hydrogen-terminated Si(001)-2×1 surface, reaction SiCl4(g) + H* → SiCl3* + HCl(g) (exchange with a surface group; the two bonds swap partners) at a surface Si atom, 2.36 nm² cell by rev-vdW-DF2//r²SCAN+rVV10 (remark: not checked against measurements) → precursor-state adsorption energy before reaction (negative = bound) -0.30 eV, E(separated products) − E(separated reactants) 0.35 eV, E(adsorbed products) − E(separated reactants), before desorption 0.18 eV, E_des of the gaseous product 0.18 eV
α-cristobalite SiO2(101) at a hydroxyl coverage of 4.9 nm⁻² (one OH per silanol Si), reaction Sn-O-H* + ZrCl4 → Sn-O-ZrCl3* + HCl (next cycle's ligand exchange; following O-H* + SnCl4 → O-SnCl3* + HCl and then O-SnCl3* + H2O → O-SnCl2(OH)* + HCl and then O-SnCl2(OH)* + H2O → O-SnCl(OH)2* + HCl and then O-SnCl(OH)2* + H2O → O-Sn(OH)3* + HCl; the grafted Sn is bonded to one O and one OH of the surface), 1.63 nm² cell by rev-vdW-DF2//r²SCAN+rVV10 (remark: not checked against measurements; includes a rearrangement of the surface; the starting surface has a lower form) → energy of adsorption of the unreacted species (exothermic taken as negative) -1.59 eV
Ge(100) (2×1) dimer surface, one OH and one H per dimer, OH on the same-side atom of successive dimers, reaction O-H* + Si2Cl6 → O-Si(SiCl3)Cl2* + HCl (first ligand exchange; SiCl3 = trichlorosilyl), 1.28 nm² cell by HSE06-D3(BJ)//r²SCAN+rVV10 (remark: not checked against measurements) → precursor-state adsorption energy before reaction (negative = bound) -0.89 eV, E(separated products) − E(separated reactants) -0.79 eV, E(adsorbed products) − E(separated reactants), before desorption -1.10 eV, E_des of the gaseous product 0.31 eV
non-crystalline Al2O3 bearing 7.2 fluorine atoms per nm², etch step HBr(g) → Br (on 1 Al) + H (on 1 O), with the surface's O-Al and O-Al parted (HBr splitting its H-Br bond, starting over Al and O), 1.11 nm² cell by RPBE//r²SCAN+rVV10 (remark: not checked against measurements; one patch of a glass that a learned potential made; the surface is metastable, as it has a lower form) → adsorption energy of the pre-reaction complex (negative if exothermic) -0.23 eV
β-Si3N4(0001) with respective NH2 and NH surface densities of 6.0 and 6.0 nm⁻², reaction N-H* + SiH2(NMe2)2 → N-SiH2(NMe2)* + HNMe2 (first ligand exchange), 1.50 nm² cell by HSE06-D3(BJ)//r²SCAN+rVV10 with a ωB97M-V cluster correction (remark: not checked against measurements) → energy of adsorption of the unreacted species (exothermic taken as negative) -0.59 eV, net energy change from isolated reactants to isolated products -0.45 eV, energy of reaction with all products still adsorbed, relative to the isolated reactants -0.71 eV, desorption energy E_des of the gaseous product 0.25 eV